{"compound": "YGaN2", "space_group": "No. 156", "method": "PBEsol", "harmonic mean of the directional hole effective masses [m₀]": 3.696, "shear modulus (VRH average) [GPa]": 38.75, "E_Hill [GPa]": 105.9, "stiffness matrix element C11 [GPa]": 193.6, "stiffness matrix element C12 [GPa]": 88.20}
{"compound": "Tl6TeO6", "space_group": "No. 148", "system": "+0.75% strain applied along the [1-100] axis", "method": "PBE", "remark": "doubtful", "harmonic mean of the directional hole effective masses [m₀]": 0.980}
{"compound": "ordered Mg0.5Zn0.5Se", "space_group": "No. 160", "method": "TASK", "harmonic mean of the directional hole effective masses [m₀]": 0.460}
{"compound": "Hf3Si3N8", "space_group": "R3", "system": "+2.25% shear strain between [0001] and [1-100]", "method": "PBEsol", "harmonic mean of the directional hole effective masses [m₀]": 1.546, "elastic strain energy [meV atom⁻¹]": 1.304, "σ_shear [GPa]": 1.608}
{"compound": "TiWO5", "space_group": "No. 25", "system": "at the lattice parameters of HfWO5", "method": "PBE", "remark": "doubtful", "harmonic mean of the directional hole effective masses [m₀]": 2.548}
{"compound": "AlB5N6", "space_group": "Amm2", "system": "at 1.5 GPa", "method": "LDA", "remark": "doubtful", "harmonic mean of the directional hole effective masses [m₀]": 1.150}
{"compound": "MgSc2O4", "space_group": "I4/mmm", "method": "PBEsol", "harmonic mean of the directional hole effective masses [m₀]": 1.055}
{"compound": "GaTe", "system": "sheet, on the lattice of GaSe", "method": "PBEsol", "remark": "doubtful", "harmonic mean of the directional hole effective masses [m₀]": 0.169}